DFT results

## PdNiPt₂Hf₄Ge₄ in Cm
BLYP results
remark: doubtful: it includes the strain energy of another functional's geometry
formation energy referenced to the R3m phases of Hf₂PtNiGe₂ and Hf₂PtPdGe₂: 1.158 meV atom⁻¹